crystal & case & method & remark & indium-115 quadrupolar coupling C_Q [MHz] \\
\hline
amorphous InZnO_x (In/Zn = 1/1) & In atom (bonded to 5 O; 3.78 Å from the defect) at an O vacancy holding one H (charge +1; as H on metal; the missing O was bonded to 3 In and 1 Zn; nearest metals Zn at 1.9 Å, In at 2.2 Å, In at 2.6 Å, In at 2.7 Å and Zn at 2.7 Å) & LAK on r²SCAN geometries & such values missed their lab check, which had only other elements; a learned potential made the glass; the sign means little, as η is near 1 & 220 \\